Calculated properties

Q: What does G0W0@ωB97X-D3(BJ)//ωB97X-D3(BJ) give for gaseous InCl(OtBu) (name: (tert-butoxo)chloroindium) (remark: not checked against measurements)?
A: The binding energy of occupied level 7 (counted from the highest, with levels of like energy grouped) is 12.6 eV, the binding energy of occupied level 8 (counted from the highest, with levels of like energy grouped) is 12.7 eV, the binding energy of occupied level 9 (counted from the highest, with levels of like energy grouped) is 13.4 eV, the binding energy of occupied level 10 (counted from the highest, with levels of like energy grouped) is 13.8 eV, the binding energy of occupied level 11 (counted from the highest, with levels of like energy grouped) is 14.3 eV and the binding energy of occupied level 12 (counted from the highest, with levels of like energy grouped) is 15.6 eV.

Task: estimate the G0W0@ωB97X-D3(BJ)//ωB97X-D3(BJ) result for gaseous AcOtBu (name: tert-butyl acetate).
Answer: binding energy of occupied level 7 (counted from the highest, with levels of like energy grouped) 13.8 eV, binding energy of occupied level 8 (counted from the highest, with levels of like energy grouped) 14.3 eV, binding energy of occupied level 9 (counted from the highest, with levels of like energy grouped) 14.4 eV, binding energy of occupied level 10 (counted from the highest, with levels of like energy grouped) 14.9 eV, binding energy of occupied level 11 (counted from the highest, with levels of like energy grouped) 15.1 eV and binding energy of occupied level 12 (counted from the highest, with levels of like energy grouped) 15.4 eV

Task: estimate the G0W0@ωB97X-D3(BJ)//ωB97X-D3(BJ) result for gaseous ReO2F (name: fluorodioxorhenium) (remark: not checked against measurements).
Answer: binding energy of occupied level 7 (counted from the highest, with levels of like energy grouped) 15.9 eV, binding energy of occupied level 8 (counted from the highest, with levels of like energy grouped) 16.8 eV, binding energy of occupied level 9 (counted from the highest, with levels of like energy grouped) 17.3 eV, binding energy of occupied level 10 (counted from the highest, with levels of like energy grouped) 18.2 eV, binding energy of occupied level 11 (counted from the highest, with levels of like energy grouped) 29.6 eV and binding energy of occupied level 12 (counted from the highest, with levels of like energy grouped) 30.3 eV

Q: What does G0W0@ωB97X-D3(BJ)//ωB97X-D3(BJ) give for gaseous TiF3Cl (name: chlorotrifluorotitanium) (remark: not checked against measurements)?
A: The binding energy of occupied level 7 (counted from the highest, with levels of like energy grouped) is 25.1 eV and the binding energy of occupied level 8 (counted from the highest, with levels of like energy grouped) is 36.8 eV.

Task: estimate the G0W0@ωB97X-D3(BJ)//ωB97X-D3(BJ) result for gaseous C5F10O (name: perfluoro(3-methyl-2-butanone)).
Answer: binding energy of occupied level 7 (counted from the highest, with levels of like energy grouped) 17.0 eV, binding energy of occupied level 8 (counted from the highest, with levels of like energy grouped) 17.6 eV, binding energy of occupied level 9 (counted from the highest, with levels of like energy grouped) 17.9 eV, binding energy of occupied level 10 (counted from the highest, with levels of like energy grouped) 18.3 eV and binding energy of occupied level 11 (counted from the highest, with levels of like energy grouped) 19.9 eV

Task: estimate the G0W0@ωB97X-D3(BJ)//ωB97X-D3(BJ) result for gaseous MoS2 (name: molybdenum disulfide) (remark: not checked against measurements).
Answer: binding energy of occupied level 7 (counted from the highest, with levels of like energy grouped) 10.7 eV, binding energy of occupied level 8 (counted from the highest, with levels of like energy grouped) 11.0 eV, binding energy of occupied level 9 (counted from the highest, with levels of like energy grouped) 11.3 eV, binding energy of occupied level 10 (counted from the highest, with levels of like energy grouped) 11.6 eV, binding energy of occupied level 11 (counted from the highest, with levels of like energy grouped) 11.7 eV and binding energy of occupied level 12 (counted from the highest, with levels of like energy grouped) 11.9 eV

Task: estimate the G0W0@ωB97X-D3(BJ)//ωB97X-D3(BJ) result for gaseous HfF3(NMe2) (name: (dimethylamido)trifluorohafnium) (remark: not checked against measurements).
Answer: binding energy of occupied level 7 (counted from the highest, with levels of like energy grouped) 15.7 eV, binding energy of occupied level 8 (counted from the highest, with levels of like energy grouped) 15.9 eV, binding energy of occupied level 9 (counted from the highest, with levels of like energy grouped) 16.1 eV, binding energy of occupied level 10 (counted from the highest, with levels of like energy grouped) 16.5 eV, binding energy of occupied level 11 (counted from the highest, with levels of like energy grouped) 20.6 eV and binding energy of occupied level 12 (counted from the highest, with levels of like energy grouped) 23.6 eV

Task: estimate the G0W0@ωB97X-D3(BJ)//ωB97X-D3(BJ) result for gaseous CBrI (name: bromoiodomethylene).
Answer: binding energy of occupied level 7 (counted from the highest, with levels of like energy grouped) 18.4 eV